DFT results

A film, in (110) orientation, of cobalt aluminide (CoAl) (thickness ≈ 10 Å, Pt substituted for the outermost Al) was studied in DFT-PBE, where its calculated band gap equals 0.00 eV.
A film, in (100) orientation, of zirconia (ZrO$_2$) (~7 Å thick) was studied in DFT (r2SCAN), where its calculated smallest direct gap equals 4.007 eV.